ωB97X-D3(BJ) predicts that gaseous GaOF⁻ (doublet, anion of: fluorooxogallium) has a distance between Ga and O of 1.724 Å, a distance between Ga and F of 1.853 Å and a bond angle ∠(F–Ga–O) of 126 degrees.
B3LYP-D4/C-PCM with 12 explicit outer waters predicts that aqueous [Ce(H2O)8]³⁺ (square antiprismatic, doublet) has an average cerium–water bond length of 2.579 Å, an average number of H-bonds donated to outer-shell waters of 15 and a mean H-bond count with outer waters (solute as acceptor) of 4.